First-principles data

r2SCAN+rVV10 predicts that antipolar orthorhombic (Pbca) ZrO2 with In on 6.25% of the cation sites and compensating vacancies on 1.56% of the O sites (clamped to the polar phase's (111) plane at +2% biaxial strain, in its own lowest orientation, one quasi-random Zr30In2O63 cell) has an effective coordination number of indium of 6.1, an average bond length lav of In of 2.197 Å, an effective coordination number of zirconium of 6.7, an average bond length lav of Zr of 2.161 Å, an effective coordination number of oxygen of 3.4 and an average bond length lav of O of 2.161 Å.